Simulation summary

cubic rhodium (Rh) (Fm-3m), Rh-site Hf impurity at the edge dislocation (b = 1/2⟨110⟩), b = 1/2⟨110⟩, ξ ∥ ⟨112⟩, (111) glide plane, defect repeated periodically every 9.3 Å along the line
functional: DFT-PBEsol
shortest interatomic distance to Hf at the core: 2.62 Å
Löwdin charge on Hf at the dislocation core: 0.12 e
separation between the most favourable binding site and the centre of the dislocation core: 3.0 Å
excess Voronoi volume of the lowest-energy site, evaluated in the undecorated dislocation core: 6.7 %